First-principles data

According to r2SCAN+rVV10, tricarbonyl(trimethylenemethane)ruthenium adsorbed on a full inhibitor layer of CF3COOH (bound by CF3COOH + OH* → C2O2F3* + H2O; 3.4 per nm²), less one molecule per cell, on amorphous SiO$_{2}$ film surface with an areal OH density of 4.1/nm² (1.45 nm² cell) (remark: one patch of a glass that a learned potential made; the slab has a lower form) has a d(O_mol···C_inh), shortest of 2.82 Å, a z-position of the precursor Ru relative to the top heavy atom of the undisturbed layer of -0.1 Å and a net Bader charge of the adsorbed molecule of 0.02 e.

According to RPBE//rev-vdW-DF2, H_ad on the Si-terminated CoSi$_{2}$(111) slab already bearing 6.3 CH$_{2}$CHCH$_{2}$ adsorbates per nm² (1.12 nm² cell) (remark: the same calculation in rev-vdW-DF2 missed its lab check on clean surfaces; the surface itself rearranges; the search may have missed a lower arrangement of the layer) has a formation energy w.r.t. H$_{2}$ gas of 0.03 eV and an adsorption energy relative to that on the clean surface (positive = destabilized) of 0.29 eV.

According to r2SCAN+rVV10, the reaction Si-O + NH3 → Si-NH2 + H-O of one molecule with one Si-O bond in amorphous SiOCN network in which 11% of the atoms are hydrogen (simulation cell Si$_{40}$O$_{40}$N$_{18}$C$_{10}$H$_{14}$) (at one 1.63 Å bond picked as typical, with the attacked Si bonded to 1 O, 2 N and 1 C, and the leaving O to 2 Si at an angle of 114° to the bond) (remark: this method missed its lab check on reaction energies; the glass is a bond-switching model) has a G(products) − G(reactants) at 25 °C with each gas at 1 bar of 2.28 eV, a G(products) − G(reactants) at 400 °C with each gas at 1 bar of 2.90 eV and a G(products) − G(reactants) at 900 °C with each gas at 1 bar of 3.69 eV.

According to r2SCAN+rVV10, one He atom in a-Zr$_{2}$Al$_{2}$O$_{7}$ (remark: not checked against measurements; a learned potential made the glass) has an E(host + gas) − E(host) − E(free gas) at the most stable site (median of 5 cells) of 0.21 eV and a median of the minimum-energy-site solution energies of 5 cells (ZPVE included, free gas as reference, negative means bound) of 0.26 eV.

According to PBEsol on HSE06+D3(BJ) geometries, an O dangling bond (backed by one Hf) (charge -1; 2.0 Å into the amorphous HfO2 from the interface; nearest its centre are O at 0.0 Å, Hf at 1.9 Å and Hf at 2.1 Å) in a stack of a-HfO$_{2}$/1L-MoS$_{2}$ heterostructure (remark: atoms' shifts narrowly missed their lab check; one small model of the interface) has an initial-state O 1s binding energy shift due to the defect, for a single atom 2.9 Å from the defect centre of -0.18 eV, an initial-state O 1s binding energy shift due to the defect, for a single atom 3.0 Å from the defect centre of -0.14 eV, a defect-induced chemical shift of the oxygen 1s binding energy (initial state, one atom, lower-valued of 2 environments at 3.4 Å from the defect centre) of -0.23 eV, a defect-induced O 1s BE shift without final-state effects (one atom 3.4 Å from the defect center, higher signed value of the 2 site types there) of -0.16 eV, an initial-state Hf 4f binding energy shift due to the defect, for a single atom 3.4 Å from the defect centre of -0.32 eV and a defect-induced chemical shift of the hafnium 4f binding energy (initial state, one atom, lower-valued of 2 environments at 3.6 Å from the defect centre) of -0.45 eV.

According to binary-encounter-Bethe (BEB) theory on Hartree-Fock orbitals with an ωB97M-V threshold, gaseous GaMeBr (name: bromo(methyl)gallium) (remark: not checked against measurements) has a 8 eV total electron ionisation (EI) cross-section of 0.00284 Å², a 10 eV total electron ionisation (EI) cross-section of 0.279 Å², a 12 eV total electron ionisation (EI) cross-section of 0.857 Å², a 15 eV total electron ionisation (EI) cross-section of 2.31 Å², a 20 eV total electron ionisation (EI) cross-section of 4.83 Å² and a 30 eV total electron ionisation (EI) cross-section of 7.83 Å².

According to r2SCAN, the Zr interstitial in Si (net spin 3 μB at charge +1 and 2 μB at charge 0) (remark: the spin is unsure; such energies were too low in their lab check) has a vertical emission energy for radiative capture of an electron by the defect in charge state +1 of 0.17 eV, a vertical absorption energy for exciting an electron from the defect at charge 0 to the conduction band of 0.26 eV, a vertical emission energy for recombination of a valence band hole with the defect in charge state 0 of 0.51 eV and a Franck-Condon photoionization energy for hole release from charge +1 of 0.61 eV.

At the PW6B95-D3(BJ)//ωB97X-D3(BJ) level, the gas-phase oxidative addition RhCp(CO) + CH3CH2I → Rh(C2H5)CpI(CO) (remark: the same calculation in ωB97M-V missed its lab check on transition metals' reaction enthalpies) shows a 298 K reaction enthalpy of -186.6 kJ/mol.

At the DLPNO-CCSD(T)/CBS//B3LYP-D4 plus ωB97M-V/SMD solvation level, the aqueous cleavage of the Si-H bond of SiH(SiH3)2-H (a cluster model of silicon) by H3PO4 (3 further explicit waters, etchant at 1 mol/L, direct path with no adduct) (remark: this method missed its lab check) shows a free energy of the pre-reaction complex with respect to the isolated reactants at 25 °C of 34.1 kJ/mol, a ΔG(separated reactants → TS) at 25 °C for Si–H rupture accompanied by Si–O formation and 2 H transfers of 127.9 kJ/mol and a ΔG(separated reactants → product complex) at 25 °C of -21.1 kJ/mol.

According to BEEF-vdW on rescaled rev-vdW-DF2 geometries, Ti-doped Nb(110) (one substitutional dopant, site 4.6 Å below the surface) (remark: the same calculation in rev-vdW-DF2 missed its lab check on pure metals) has a substitutional energy of Ti at the Nb site (μ_Ti and μ_Nb from the pure solids) of 0.08 eV.

At the r2SCAN-D4//ωB97X-D3(BJ) level, the gas-phase dissociative ionization e⁻ + SnClBr → SnCl + Br⁺ + 2 e⁻ (remark: not checked against measurements) shows a thermochemical threshold at 0 K of 15.27 eV.

At the r2SCAN with a full core hole level, an O atom (neighbours In at 2.08 Å (which has 5 O), In at 2.17 Å (5 O), In at 2.31 Å (6 O), In at 2.42 Å (6 O); 2.47 Å from the defect) at an O vacancy (charge +2; the missing O was bonded to 4 In; nearest metals In at 2.3 Å, In at 2.4 Å, In at 2.4 Å, In at 2.8 Å and In at 3.4 Å) in amorphous multicomponent oxide with In, Ga and Zn cations in a mole ratio of 10:1:1 (remark: such values missed their lab check; a learned potential made the glass) shows an O K-edge absorption onset shift relative to the same atom without the defect of -0.89 eV and a shift of the intensity-weighted mean energy of the O K-edge absorption vs. the same atom with the defect absent of 0.45 eV.

At the r2SCAN+rVV10 level, the reaction Si-CH3 + HF → Si-F + CH4 of one molecule with one Si-CH3 bond in methyl-terminated OSG (SiCOH) with Me/Si = 1.0 (Si$_{22}$C$_{22}$O$_{33}$H$_{66}$ cell) (at one 1.84 Å bond picked as typical, with the attacked Si bonded to 3 O and 1 C, and the leaving C to 3 H and 1 Si at angles of 110°, 111° and 112° to the bond, at the transition state) (remark: the glass is a bond-switching model) shows a partial-Hessian imaginary frequency (remaining host atoms fixed) of 685 1/cm, a Si–C distance for the scissile bond (attacked to departing atom) of 2.08 Å, a Si···F separation of the attacked centre and the guest molecule's F of 1.99 Å, a distance d(F–H) between the molecule's F and the H being transferred of 1.24 Å and a distance between the leaving C and the transferred H of 1.29 Å.

According to r2SCAN-D4/SMD//B3LYP-D4, the aqueous cleavage of the Si-O bond of Si(OSiH3)(OH)2-OSiH3 (a cluster model of SiO2) by H3PO4 (3 further explicit waters, etchant at 1 mol/L, associative path) (remark: this method missed its lab check) has a Gibbs free energy of activation ΔG‡ at 25 °C for the greatest climb from the reactants or any previously reached minimum of 61.3 kJ/mol and a common logarithm of the transition-state theory (TST) rate per bond per second in 1 molar etchant at 25 °C of 2.0.

At the scalar-relativistic r2SCAN level, the B–Br pair (neutral atoms, isolated) (lowest electronic state found) shows a highest occupied one-electron energy level at an internuclear separation of 0.125 Å of -3.13 eV, a highest occupied one-electron energy level at an internuclear separation of 0.15 Å of -3.07 eV, a highest occupied one-electron energy level at an internuclear separation of 0.2 Å of -3.04 eV, a highest occupied one-electron energy level at an internuclear separation of 0.25 Å of -2.62 eV, a highest occupied one-electron energy level at an internuclear separation of 0.3 Å of -2.71 eV and a highest occupied one-electron energy level at an internuclear separation of 0.35 Å of -2.75 eV.

According to G0W0 from r2SCAN + r2SCAN relaxation energies, the Mo interstitial in c-BAs (remark: a lower state may be missing; less sure for a partly filled d or f shell; a charge may not be stable; not converged with the cell's size; not checked against measurements) has a (2+/+) charge transition level above the VBM of 0.07 eV.

At the ωB97M-V with measured sublimation enthalpies level, the reaction RhH(CO)4(g) + 4 O3(g) → Rh(s) + 4 CO2(g) + 1/2 H2(g) + 4 O2(g) (remark: this method missed its lab check) shows a change in enthalpy on reaction, ΔH, at 298 K of -18.51 eV.

At the r2SCAN+rVV10 level, an unsupported 6-cation-layer slab model of the rutile (P42/mnm) TiO$_{2}$ (101) surface (2×1 cell, with 2 NH3 taken up on each face per 50 Å² cell) (remark: the same calculation in HSE06 missed its lab check; sensitive to the arrangement of H; the k-mesh can miss a band edge) shows an ionisation energy from the bulk band edge (mean of both faces) of 4.63 eV.

At the r2SCAN level, a Ga atom (bonded to 4 O; 3.35 Å from the defect) at an O vacancy (charge 0; the missing O was bonded to 2 In and 1 Ga; nearest metals Ga at 1.4 Å, In at 1.7 Å, In at 2.3 Å, Ga at 3.3 Å and Zn at 3.8 Å) in amorphous InGaZnO4 of low density (4.75 g/cm³) (remark: not checked against measurements; a learned potential made the glass; with the core hole its sign may differ) shows an initial-state Ga 1s core-level shift (CLS) from the mean Ga binding energy in the defect-free film of -0.16 eV and an initial-state Ga 1s core-level binding energy shift relative to the same atom in the defect-free structure of -0.03 eV.

At the r2SCAN+rVV10 level, tricarbonyl(trimethylenemethane)ruthenium adsorbed on a full inhibitor layer of acetylacetone (enol) (bound by Hacac + NH2* → C5H7O2* + NH3; 3.4 per nm²), less one molecule per cell, on NH$_{2}$/NH-terminated amorphous Si$_{3}$N$_{4}$ (4.3 NH$_{2}$/nm², 4.3 NH/nm²) (1.16 nm² cell) (remark: one patch of a glass that a learned potential made; the slab has a lower form) shows a nearest-neighbor distance from the molecule's O to surface H of 2.37 Å, a z-position of the precursor Ru relative to the top heavy atom of the undisturbed layer of 0.5 Å and a net Bader charge of the adsorbed molecule of -0.03 e.

According to r2SCAN+rVV10, Ag-for-Pd substitution in suspended single-layer penta-PdSe$_{2}$ (remark: not checked against measurements) has a formation energy when neutral (from fcc Ag and fcc Pd) of 1.22 eV.

At the r2SCAN+rVV10//rev-vdW-DF2 level, COOH* dissociation into CO* and OH* on the Al/Rh-terminated RhAl(110) surface (remark: the same calculation in rev-vdW-DF2 missed its lab check; the saddle is mainly another motion than the bond's breaking) shows a transition-state energy relative to the adsorbed reactant of 0.68 eV.

At the r2SCAN with HSE06 band edges level, an Ag atom occupying a Sc lattice site in ScAl$_{7}$N$_{8}$ in Cm (an ordered alloy, in the growth that favours it most, with chemical potentials relative to the elements of 0 eV for Ag and -3.33 eV for Sc) (remark: the host itself is unstable; the chemical potentials are unsure; not checked against measurements) shows a formation energy in the +2 charge state with the Fermi level at the valence band maximum of 2.98 eV, a formation energy in the +1 charge state with the Fermi level at the valence band maximum of 3.29 eV, a formation energy in the 0 charge state with the Fermi level at the valence band maximum of 4.83 eV and a formation energy in the -2 charge state with the Fermi level at the valence band maximum of 9.90 eV.

At the rev-vdW-DF2 level, Cl-covered Ti$_{5}$Si$_{3}$(0001) surface with Si/Ti termination (atomic Cl adlayer) (1.44 nm² cell) (remark: the surface itself rearranges; at best metastable in rev-vdW-DF2; the program warned about an electronic state; may be far too high, as forms that rebuild the surface were set aside) shows an eΦ at an adsorbate coverage of 12.5 per nm² of 5.96 eV and a Δq$_{Bader}$ per adsorbate (mean, negative for electron gain) at 12.5 nm⁻² of -0.61 e.

At the HSE06 level, polar o-ZrO$_{2}$ with 9.38% of the cations replaced by Ge (stress-free, one quasi-random Zr29Ge3O64 cell) (remark: not checked against measurements; the polar phase is strongly distorted) shows an average high-frequency dielectric constant ε$_{∞}$ of 4.60.

At the PBEsol ΔSCF on r2SCAN+rVV10 geometries level, a surface Hf atom (bonded to 4 F and 4 O; 2.2 Å below the adsorbate-free surface's top heavy atom) beside intact adsorbed acetic acid on HfO$_{2}$($\bar{1}$11) (monoclinic, fluorinated, F coverage 18.3 nm⁻²) (coverage 0.76 per nm²) (remark: its lab check passed, but had no case like this; the surface is metastable, as it has a lower form; its calibration, in a metal, may not carry over; a bond of the surface opens; less sure for a transition metal in a compound) shows a binding energy E$_{b}$ of the hafnium 4f7/2 level with respect to the vacuum level of the surface without adsorbates (calibrated to one measured line) of 24.17 eV.

According to PW6B95-D3(BJ)//ωB97X-D3(BJ), an intermediate of the gas-phase reaction Al(CH3CH(CH3)O)(CH3)2 + Si(NH2)4 → Al(CH3)2(NH2) + Si(NH2)3(OCH(CH3)2) (singlet, with both the old and the new bonds; second reactant: a molecular model of an amino group; surface modeled: silicon nitride) (remark: not checked against measurements) has a 298 K enthalpy referenced to the isolated reactants of -89.5 kJ/mol.

According to LAK on r2SCAN geometries, a Zn atom (neighbours O at 2.03, 2.06, 2.08, 2.14 and 2.48 Å; nearest metal Zn at 2.93 Å; 2.38 Å from the defect) at interstitial H (charge 0; as H on metal; nearest metals Zn at 1.8 Å, Zn at 2.4 Å, Zn at 2.4 Å, Zn at 2.7 Å and Zn at 3.1 Å) in amorphous In-Ga-Zn oxide (In:Ga:Zn = 1:1:2) (remark: a learned potential made the glass; the isotropic part lacks core polarization; this form is never the stable one in HSE06) has an A$_{iso}$(⁶⁷Zn) of -11.1 MHz, a ⁶⁷Zn hyperfine tensor eigenvalue closest to zero of -9.5 MHz, a principal ⁶⁷Zn HFCC (middle in magnitude) of -11.6 MHz and a ⁶⁷Zn hyperfine coupling A$_{zz}$ (largest-magnitude principal value) of -12.1 MHz.

According to scalar-relativistic r2SCAN, the As–Ir pair (neutral atoms, isolated) (lowest electronic state found, the interaction energy over the bare nuclei's repulsion) (remark: not checked against measurements) has a screening function φ(0.35 Å) of 0.0834, a screening function φ(0.4 Å) of 0.0652, a screening function φ(0.45 Å) of 0.0517, a screening function φ(0.5 Å) of 0.0412, a screening function φ(0.6 Å) of 0.0258 and a screening function φ(0.7 Å) of 0.0167.

According to PBEsol on r2SCAN+rVV10 geometries, a wurtzite Al$_{0.67}$Sc$_{0.33}$N(0001) capacitor with short-circuited Pt(111) electrodes (8 cation planes thick, ordered alloy with zigzag chains of the rarer cation, at -1% biaxial strain, fcc Pt strained to fit the film, abrupt single-domain model) (remark: the same calculation in r2SCAN+rVV10 missed its lab check; includes any change in the interface's bonding) has a ferroelectric modulation of the electron barrier height (polarisation away from minus towards the electrode) of -0.34 eV.

At the r2SCAN level, an O atom (bonded to 3 In and 1 Zn at 2.04 to 2.18 Å) in indium zinc oxide (amorphous, 5 In per 1 Zn) (defect-free, quenched sample 1) (remark: such values missed their lab check; a learned potential made the glass; the sign means little, as η is near 1) shows a ¹⁷O C_Q of 0.93 MHz and an electric field gradient asymmetry parameter of 0.95.

According to rev-vdW-DF2, IrF$_{3}$ in R$\bar{3}$c (remark: not checked against measurements) has a G$_{f}$ at 200 °C vs. solid Ir and F$_{2}$ gas at 1 bar (harmonic) of -1.019 eV per atom, a G$_{f}$ at 300 °C vs. solid Ir and F$_{2}$ gas at 1 bar (harmonic) of -0.956 eV per atom and a G$_{f}$ at 400 °C vs. solid Ir and F$_{2}$ gas at 1 bar (harmonic) of -0.894 eV per atom.